Calculated properties

Compound & Symmetry & Case & Functional & Remark & Result \\
\hline
LuTa2Ge2 & I4/mmm, No. 139 & - & r²SCAN & - & out-of-plane (c-axis) ρλ product 40.33 10⁻¹⁶ Ω m² \\
K2Al2Se3Te & C2, No. 5 & - & r²SCAN+D3(BJ)-ATM & - & direction-averaged hole mass m_h (harmonic mean) 0.773 m_e \\
TiTaCN & P31m, No. 157 & - & PET-OMat-S (machine-learned potential) & - & E_form -0.8 eV atom⁻¹ \\
ordered Cd0.75Zn0.25Se & R3m, No. 160 & at 3 GPa & PET-OMat-S+D3(BJ) (machine-learned potential) & without LO-TO splitting & highest optical phonon frequency at Γ 237 cm⁻¹ \\
Sr2Au & I4/mmm & - & GGA-PBEsol & - & E_form -0.5 eV atom⁻¹ \\
LiCuTe & F-43m, No. 216 & - & GGA-PBEsol & - & average volume per atom 19 Å³ per atom \\
ScAgO2 & P6_3/mmc, No. 194 & - & vdW-DF-cx & - & direction-averaged hole mass m_h (harmonic mean) 1.675 m_e \\
Ti3Te2Se & R32, No. 155 & on the lattice of Zr3Te2Se & HSE & - & calculated band gap E_g 0.0 eV \\